With r2SCAN + transition-state theory with a kT/h prefactor, we obtain for an O vacancy near the interface of amorphous Al2O3 on amorphous In3GaZn2O8 (0.6 Å into the amorphous In3GaZn2O8 from interface 2, total charge +1, reaction: H in the O vacancy → the vacancy + H on a nearby anion) (remark: one path at one site in one model; the products have a lower arrangement; not checked against measurements) a log10 of the ZPE-corrected reverse rate constant in s⁻¹ at 125 °C of 8.7 and a log10 of the ZPE-corrected reverse rate constant in s⁻¹ at 400 °C of 10.7.
With r2SCAN + transition-state theory with a kT/h prefactor, we obtain for a near-interfacial As-centered dangling bond (back-bond atoms: 2 Ga) in Al₂O₃-covered, As-terminated GaAs(001) (0.7 Å into the GaAs from interface 1, the upper As-terminated (001) face of GaAs against Al2O3, total charge +1, reaction: As-H + H in a bond of the channel → bare As + H2) (remark: one path at one site in one model; the bonds that change differ from those named; an end point may not be fully relaxed; a higher saddle may be missing; more than one step, with one saddle converged; not checked against measurements) a log10 of the ZPE-corrected reverse rate constant in s⁻¹ at 125 °C of -5.9 and a log10 of the ZPE-corrected reverse rate constant in s⁻¹ at 400 °C of 2.0.
With LC-ωPBE + transition-state theory with a kT/h prefactor, we obtain for V_O defect in the interface region of a-HfO₂ on a-SiO₂, interface model 2 (1.2 Å into the amorphous SiO2 from interface 1, total charge 0, reaction: Si-Si + a free H atom → Si• + H-Si, or a bridge of H) (remark: one path at one site in one model; not checked against measurements) a log10 of the ZPE-corrected reverse rate constant in s⁻¹ at 125 °C of 7.0 and a log10 of the ZPE-corrected reverse rate constant in s⁻¹ at 400 °C of 9.6.
Calculations on an O vacancy near the interface of SiO₂ on Si-strained Si₀.₇₅Ge₀.₂₅(001) (0.9 Å into the Si0.75Ge0.25 from interface 1, total charge 0, reaction: Si-Si + HF → Si-F + H-Si) with r2SCAN + transition-state theory with a kT/h prefactor (remark: one path at one site in one model; not checked against measurements) yield a log10 of the ZPE-corrected reverse rate constant in s⁻¹ at 125 °C of -17.4 and a log10 of the ZPE-corrected reverse rate constant in s⁻¹ at 400 °C of -4.8.
Calculations on a Si dangling bond (backed by three Si, a model of the Pb1 centre) near the interface of Si(001)/Si₄O₅N₂ interface (1.0 Å into the Si from interface 2, total charge 0, reaction: Si-H → bare Si + H in a nearby bond) with RPBE + transition-state theory with a kT/h prefactor (remark: one path at one site in one model; the products have a lower arrangement; the same calculation in HSE06 missed its lab check) yield a log10 of the ZPE-corrected reverse rate constant in s⁻¹ at 125 °C of 10.8 and a log10 of the ZPE-corrected reverse rate constant in s⁻¹ at 400 °C of 11.9.
Calculations on oxygen vacancy (V_O) close to the interface between amorphous Al₂O₃ and amorphous InGaZnO₄ (0.6 Å into the amorphous Al2O3 from interface 1, total charge 0, reaction: the O vacancy + H2 → 2 H on its cations) with RPBE + transition-state theory with a kT/h prefactor (remark: one path at one site in one model; may include a change elsewhere in the stack; its electrons have left the vacancy; not checked against measurements) yield a log10 of the ZPE-corrected reverse rate constant in s⁻¹ at 125 °C of -1.7 and a log10 of the ZPE-corrected reverse rate constant in s⁻¹ at 400 °C of 4.5.
With HSE06 + transition-state theory with a kT/h prefactor, we obtain for ordinary oxygen site in the vicinity of the interface of amorphous HfO₂ on amorphous In₂O₃ (2.6 Å into the amorphous In2O3 from interface 2, total charge +1, reaction: O-H → H on another O, sought towards the channel's middle) (remark: one path at one site in one model; an end point may not be fully relaxed; may include a change elsewhere in the stack; the end differs between HSE06 and r2SCAN; not checked against measurements) a log10 of the ZPE-corrected reverse rate constant in s⁻¹ at 125 °C of 5.9 and a log10 of the ZPE-corrected reverse rate constant in s⁻¹ at 400 °C of 9.0.
With HSE06 + transition-state theory with a kT/h prefactor, we obtain for oxygen vacancy (V_O) close to the interface between amorphous HfO₂ and amorphous In₃GaZn₂O₈ (1.2 Å into the amorphous In3GaZn2O8 from interface 1, total charge +1, reaction: H in the O vacancy → the vacancy + H on a nearby anion) (remark: one path at one site in one model; the products have a lower arrangement; not checked against measurements) a log10 of the ZPE-corrected reverse rate constant in s⁻¹ at 125 °C of 5.5 and a log10 of the ZPE-corrected reverse rate constant in s⁻¹ at 400 °C of 8.7.
Calculations on an interfacial Si dangling bond (O₂Si back-bonds) at the Si(001)/SiO₂ interface, structural model 2 (0.9 Å into the amorphous SiO2 from interface 1, total charge +1, reaction: Si-H → bare Si + H in a nearby bond) with HISS + transition-state theory with a kT/h prefactor (remark: one path at one site in one model; the same calculation in HSE06 missed its lab check) yield a log10 of the ZPE-corrected reverse rate constant in s⁻¹ at 125 °C of 5.3 and a log10 of the ZPE-corrected reverse rate constant in s⁻¹ at 400 °C of 8.6.
Calculations on V_N defect in the interface region of Al₂O₃ on Al₀.₂₅Ga₀.₇₅N(0001) (1.5 Å into the Al0.25Ga0.75N from interface 1, the Ga face, (0001), of Al0.25Ga0.75N against Al2O3, total charge +2, reaction: H in the N vacancy → the vacancy + H on a nearby anion) with r2SCAN + transition-state theory with a kT/h prefactor (remark: one path at one site in one model; the products have a lower arrangement; not checked against measurements) yield a log10 of the ZPE-corrected reverse rate constant in s⁻¹ at 125 °C of 5.1 and a log10 of the ZPE-corrected reverse rate constant in s⁻¹ at 400 °C of 8.5.
With RPBE + transition-state theory with a kT/h prefactor, we obtain for oxygen vacancy (V_O) close to the interface between amorphous HfO₂ and amorphous InGaZnO₄ (1.5 Å into the amorphous HfO2 from interface 2, total charge 0, reaction: the O vacancy + H2 → 2 H on its cations) (remark: one path at one site in one model; not checked against measurements) a log10 of the ZPE-corrected reverse rate constant in s⁻¹ at 125 °C of 2.4 and a log10 of the ZPE-corrected reverse rate constant in s⁻¹ at 400 °C of 6.9.
With HISS + transition-state theory with a kT/h prefactor, we obtain for oxygen vacancy (V_O) close to the interface between amorphous Al₂O₃ and amorphous SiO₂ (0.5 Å into the amorphous SiO2 from interface 1, total charge +1, reaction: H in the O vacancy → the vacancy + H on a nearby anion) (remark: one path at one site in one model; more than one step, with one saddle converged; the products have a lower arrangement; not checked against measurements) a log10 of the ZPE-corrected reverse rate constant in s⁻¹ at 125 °C of 8.8 and a log10 of the ZPE-corrected reverse rate constant in s⁻¹ at 400 °C of 10.7.
With HSE06 + transition-state theory with a kT/h prefactor, we obtain for an O vacancy near the interface of HfO2/SiO2 on Si0.75Ge0.25(001) strained to Si (1.2 Å into the amorphous SiO2 from interface 1, the upper (001) face of Si0.75Ge0.25 against SiO2, total charge +1, reaction: among the atoms of Si-H-Si, a step that breaks Si-H and forms O-H) (remark: one path at one site in one model; a more direct path may be much lower; the products have a lower arrangement; not checked against measurements) a log10 of the ZPE-corrected reverse rate constant in s⁻¹ at 125 °C of -0.2 and a log10 of the ZPE-corrected reverse rate constant in s⁻¹ at 400 °C of 5.4.
Calculations on a C dangling bond (backed by three Si) near the interface of SiO2 on the polar faces of 4H-SiC (model 4) (0.8 Å into the 4H-SiC from interface 2, the C face, (000-1), of 4H-SiC against SiO2, total charge 0, reaction: C• + H2 → C-H + H) with HSE06 + transition-state theory with a kT/h prefactor (remark: one path at one site in one model; the products have a lower arrangement; this method missed its lab check) yield a log10 of the ZPE-corrected reverse rate constant in s⁻¹ at 125 °C of 7.7 and a log10 of the ZPE-corrected reverse rate constant in s⁻¹ at 400 °C of 10.1.
Calculations on a trivalent silicon defect bonded to three Si atoms near the interface of HfO₂/SiO₂ on Si(001) (0.6 Å into the Si from interface 4, the lower (001) face of Si against SiO2, total charge 0, reaction: Si-H → bare Si + H on a nearby anion) with HISS + transition-state theory with a kT/h prefactor (remark: one path at one site in one model; the products have a lower arrangement; the same calculation in HSE06 missed its lab check) yield a log10 of the ZPE-corrected reverse rate constant in s⁻¹ at 125 °C of 10.8 and a log10 of the ZPE-corrected reverse rate constant in s⁻¹ at 400 °C of 11.9.
With r2SCAN+rVV10 + transition-state theory with a kT/h prefactor, we obtain for an N DB with two Si back bonds near the Si₃N₄/Al₀.₂₅Ga₀.₇₅N interfaces on the polar faces (3.3 Å into the amorphous Si3N4 from interface 1, the metal face, (0001), of Al0.25Ga0.75N against Si3N4, total charge 0, reaction: N• + H2 → N-H + H) (remark: one path at one site in one model; not checked against measurements) a log10 of the ZPE-corrected reverse rate constant in s⁻¹ at 125 °C of 5.1 and a log10 of the ZPE-corrected reverse rate constant in s⁻¹ at 400 °C of 8.6.